{"formula": "Al5NP4", "sg": "No. 44", "xc": "PBE+D3", "electron band mass [m_0]": 0.44}
{"formula": "ZrSnHf2Si4O16", "sg": "No. 71", "case": "-3.6% biaxial strain parallel to (001)", "xc": "PET-MAD-S 1.6 (machine-learned potential)", "atomic volume [Å3/atom]": 10}
{"formula": "ordered Ge0.125Si0.875C", "sg": "No. 160", "xc": "PBE", "atomic volume [Å3/atom]": 11}
{"formula": "BeZn3S4", "sg": "No. 156", "xc": "HSE06@PBE", "calculated minimum direct band gap [eV]": 3.914}
{"formula": "Ga2AlN3", "sg": "No. 156", "case": "ordered P3m1 structure with 33% unlike-atom pairs", "xc": "SCAN", "remark": "doubtful: it includes the strain energy of another functional's geometry", "ΔH_f [eV/atom]": -0.9}
{"formula": "VAsO4F", "sg": "C2/c", "xc": "PBE+U", "max. atomic spin moment m_s [Bohr magnetons]": 1.030}
{"formula": "Hg3Zn3SSe5", "sg": "No. 156", "xc": "PET-OMAD-S (machine-learned potential)", "elastic stiffness coefficient c44 [GPa]": 17.26, "ν_VRH": 0.348, "longitudinal sound speed in the polycrystalline material [km/s]": 3.442, "polycrystalline transverse sound velocity [km/s]": 1.662, "Debye temperature from elastic wave velocities [K]": 190.5}
{"formula": "Co2Ni3Si10", "sg": "No. 71", "case": "uniaxial strain ∥ [010]: +2.4%, transverse dimensions constant", "xc": "PBEsol", "D(E) averaged from about 0.4 eV below to about 0.4 eV above E_F [states/eV per atom]": 0.184, "uniaxial tensile stress (negative in compression) [GPa]": 5.566}
{"formula": "CrTiCAs", "sg": "No. 160", "xc": "SevenNet-l3i5 (machine-learned potential)", "ΔH_f [eV/atom]": -0.6}
{"formula": "Sc3Co2Ge3", "sg": "No. 63", "xc": "LAK", "D(E) averaged from about 0.4 eV below to about 0.4 eV above E_F [states/eV per atom]": 0.570}
{"formula": "Al3PNSb", "sg": "No. 44", "xc": "PBE+D4", "ΔH_f [eV/atom]": -0.4}
{"formula": "Ag3Ga", "sg": "No. 221", "xc": "r2SCAN", "remark": "without LO-TO splitting", "highest phonon wavenumber at q = 0 (without LO–TO splitting) [cm^-1]": 160}
{"formula": "Hg3SeTe2", "sg": "No. 156", "case": "-2.4% uniaxial deformation along [0001]", "xc": "LDA", "strain energy per atom [meV/atom]": 3.308, "uniaxial tensile stress (negative in compression) [GPa]": -1.354}
{"formula": "ordered AlP0.5As0.5", "sg": "No. 160", "xc": "PBEsol", "atomic volume [Å3/atom]": 22}
{"formula": "YScGaN3", "sg": "No. 156", "case": "in the YScInN3 lattice", "xc": "PBEsol", "remark": "without LO-TO splitting", "highest phonon wavenumber at q = 0 (without LO–TO splitting) [cm^-1]": 552}
{"formula": "ordered Sn0.5Ge0.5Se", "sg": "No. 26", "case": "-0.5% biaxial strain parallel to (001)", "xc": "HSE06@PBE", "calculated E_gap [eV]": 1.0}
{"formula": "HfWO5", "sg": "C2", "case": "+3.6% biaxial strain in the (100) plane", "xc": "PBEsol", "remark": "doubtful: two programs disagree under PBEsol", "strain energy per atom [meV/atom]": 23.62}
{"formula": "Ti2NbVO8", "sg": "No. 71", "case": "-2.4% biaxial strain parallel to (010)", "xc": "PBEsol", "D(E) averaged from about 0.4 eV below to about 0.4 eV above E_F [states/eV per atom]": 0.362, "spin polarization near the Fermi level [%]": 67.01, "max. atomic spin moment m_s [Bohr magnetons]": 1.111, "strain energy per atom [meV/atom]": 24.32, "average in-plane stress (tensile positive) [GPa]": -15.95}
{"formula": "SbTaCl8", "sg": "No. 65", "case": "at 0.5 GPa", "xc": "optB88-vdW", "reciprocal of the direction-averaged inverse hole effective mass [m_0]": 1.117}
{"formula": "MnFeF4", "sg": "No. 65", "xc": "PET-OMat-S (machine-learned potential)", "atomic volume [Å3/atom]": 13}
{"formula": "ZrNbB4", "sg": "No. 191", "xc": "LAK", "atomic volume [Å3/atom]": 10}
{"formula": "β-sodium tetrathioantimonate", "case": "shear strain of +6.75% between the [001] and [110] directions", "xc": "GW (G0W0 from PBE)", "calculated minimum direct band gap [eV]": 3.368}
{"formula": "silver gallium ditelluride", "sg": "No. 39", "xc": "PET-OMat-S (machine-learned potential)", "E − E(I-42d ordering) [meV/atom]": 28.67}
{"formula": "La2YSc3O9", "sg": "P4/mmm", "xc": "PBE", "reciprocal of the direction-averaged inverse hole effective mass [m_0]": 0.733}